* MgY2F8 (space group C2/m), +3% uniaxial strain along [010]: r2SCAN+D3(BJ)-ATM calculated smallest direct gap 8.150 eV
* LiI (lithium iodide) (space group P-3m1): DD-r2SCANH calculated smallest direct gap 6.695 eV [lab value: LiI (Fm-3m): band gap = 6.0 eV]
* AlB2-type ZrB2 (space group P6/mmm), +1.5% shear strain between [0001] and [1-100]: hybrid DFT (HSE06) density of states within about 0.2 eV of the Fermi level 0.082 states/eV per atom, energy relative to the unstrained cell 1.970 meV/atom, shear stress 4.139 GPa
* VMn<sub>2</sub> intermetallic (space group C2/m): MS-B86bl (remark: doubtful) net moment 1.38 μB per atom
* Ca3W2N6 (space group I4/mmm), -3.6% biaxial strain in the (001) plane: DFT (PBEsol) density of states within about 0.4 eV of the Fermi level 0.106 states/eV per atom, energy relative to the unstrained cell 38.87 meV/atom, mean in-plane stress, positive in tension -13.04 GPa
* Cd<sub>2</sub>SnS<sub>2</sub>Te (space group P3m1): r2SCAN+D3(BJ) mean electron mass 0.29 electron masses
* Cd5S3Te2 (space group C2): DFT (r2SCAN) hole mass (harmonic mean over directions) 0.306 m_e, highest zone-centre vibration of the computed cell 275.1 cm⁻¹
* palmierite-type Ba3Nb2O8 (space group R-3m), -2% biaxial strain in the (10-10) plane: HSE06+BSE binding energy of the lowest direct exciton 1.218 eV, energy of the lowest bright exciton 5.180 eV, refractive index at 589 nm with excitons 1.997
* CaNiAu (space group Imma): PET-OMat-S (machine-learned potential) lowest optical phonon at the zone centre (negative if imaginary) 59.12 cm⁻¹
* As<sub>4</sub>S<sub>3</sub>O (space group P1), -3% equibiaxial strain in (001): mBEEF calculated smallest direct gap 1.244 eV
* BaCaCuAl intermetallic (space group R3m): DFT (r2SCAN) density of states within about 0.2 eV of the Fermi level 0.835 states/eV per atom, mean Fermi velocity 3.122 10⁵ m/s, Drude plasma energy (mean over directions) 2.945 eV, Drude plasma energy (in the basal plane) 3.078 eV, Drude plasma energy (along c) 2.659 eV, resistivity times mean free path, ρλ (mean over directions) 25.59 10⁻¹⁶ Ω m²
* Cd<sub>3</sub>Al<sub>2</sub>Se<sub>6</sub> (cadmium aluminum selenide) (space group R3): DFT (PBEsol) bulk modulus 35 GPa